Q: What does DFT-HSE06 give for a Te vacancy (V$_{Te}$) in monoclinic ordered Mg$_{0.5}$Cd$_{0.5}$Te (#8) (site 2a: 0.31 0 0.44) (remark: further charges may be stable)?
A: The (+2/0) charge transition level above the VBM is 1.32 eV, the (+2/0) charge transition level below the CBM is 1.07 eV, the (0/−2) charge transition level above the VBM is 2.06 eV and the (0/−2) charge transition level below the CBM is 0.33 eV.

Task: estimate the DFT-HSE06 result for an O atom occupying a P lattice site (O$_{P}$) in tetragonal MgP$_2$ (#96) (site 8b, x/a = 0.2, y/b = 0.72, z/c = 0.44).
Answer: (+1/0) charge transition level above the VBM 1.15 eV, donor ionization energy (+1/0) 1.00 eV, acceptor ionization energy (0/−1) 1.32 eV and (0/−1) charge transition level below the CBM 0.83 eV

Task: estimate the r2SCAN with HSE06 band edges result for a Ba vacancy (V$_{Ba}$) in cubic BaZn$_3$Sn$_4$O$_{12}$ (#204) (in the growth environment that most promotes this defect) (remark: further charges may be stable).
Answer: ΔH$_f$ (E$_F$ = E$_{VBM}$ + E$_g$/2) 2.13 eV

Q: What does r2SCAN+rVV10 give for a (010)-oriented surface of orthorhombic GeSe$_2$ (#43) (top layer a half layer of Se, then Se and Ge, from the bulk band edges)?
A: The VBM depth below vacuum is 6.04 eV.

Task: estimate the r2SCAN+rVV10 with HSE06 band edges result for hexagonal AcCl$_3$ (#176) (remark: only lower bounds).
Answer: p-type limit of E$_F$ − E$_V$ 0.55 eV and n-type doping limit below the CBM -0.13 eV

Task: estimate the DD-RSH-CAM result for Ge on S's site in zinc-blende ZnS (F-43m).
Answer: (+1/0) charge transition level above the VBM 1.86 eV, donor ionization energy (+1/0) 2.23 eV, acceptor ionization energy (0/−1) 2.49 eV, (0/−1) charge transition level below the CBM 1.60 eV, (−1/−2) charge transition level above the VBM 3.26 eV and (−1/−2) charge transition level below the CBM 0.82 eV

Q: What does DFT-r2SCAN give for interstitial As diffusion in β-Si$_3$N$_4$ (#176) (q=-1)?
A: The migration barrier along [0 0 1] is 0.38 eV.

Task: estimate the DFT-r2SCAN result for a (121)-oriented surface of olivine-type Ca$_2$SiS$_4$ (top layer S, then 2 S).
Answer: height of occupied surface states above the valence-band maximum (VBM) 0.79 eV, depth of empty surface states below the conduction band minimum 0.22 eV and mean tensile surface stress (τ$_{11}$ + τ$_{22}$)/2 0.3 N/m